Simulation summary

rev-vdW-DF2 gives trigonal In₂Al₄N₅Sb (P3m1) (+2% biaxial strain parallel to (0001), zero out-of-plane strain) a mean nearest-neighbor separation of 2.043 Å, a distance from antimony to the closest atom in its first coordination shell of 2.779 Å and a distance from Sb to its farthest first-shell neighbor of 2.779 Å.
PBEsol predicts that tetragonal magnesium mercury telluride (MgHg₂Te₃) (I4̄m2) (under uniaxial strain of -2.4% in the [110] direction, other dimensions fixed) has a mean nearest-neighbor separation of 2.780 Å, a distance from magnesium to the closest atom in its first coordination shell of 2.763 Å and a distance from Mg to its farthest first-shell neighbor of 2.763 Å.
PBEsol predicts that AuAl2 (Fm-3m) (on the lattice of AuIn2) has a mean nearest-neighbor separation of 2.830 Å and an average Al-site bond length (4 nearest neighbors) of 2.830 Å.
PBE gives Sc2YN3 (C2/m) (on the lattice of Sc2InN3) a mean nearest-neighbor separation of 2.251 Å and an average Y-site bond length (6 nearest neighbors) of 2.331 Å.
PBE gives monoclinic intermetallic Fe₂Co₂Pd₃Ni (P2/m) (+1.6% biaxial strain parallel to (001), zero out-of-plane strain) a mean nearest-neighbor separation of 2.596 Å, a distance from cobalt to the closest atom in its first coordination shell of 2.559 Å and a distance from Co to its farthest first-shell neighbor of 2.729 Å.
rev-vdW-DF2 predicts that hexagonal BN (P6̄m2) (under uniaxial strain of +3% in the [112̄0] direction, other dimensions fixed) has a mean nearest-neighbor separation of 1.457 Å, a distance from boron to the closest atom in its first coordination shell of 1.457 Å and a distance from B to its farthest first-shell neighbor of 1.479 Å.
LDA gives tetragonal lead tin selenide (Pb₄SnSe₅) (I4/mmm) (under +1.5% shear between [100] and [001]) a mean nearest-neighbor separation of 2.989 Å, a distance from tin to the closest atom in its first coordination shell of 2.946 Å and a distance from Sn to its farthest first-shell neighbor of 3.008 Å.
PBE predicts that monoclinic ordered Hf₀.₂₅Ti₀.₇₅Si (Pm) (+1.5% biaxial strain parallel to (001), zero out-of-plane strain) has a mean nearest-neighbor separation of 2.541 Å, a distance from titanium to the closest atom in its first coordination shell of 2.594 Å and a distance from Ti to its farthest first-shell neighbor of 2.857 Å.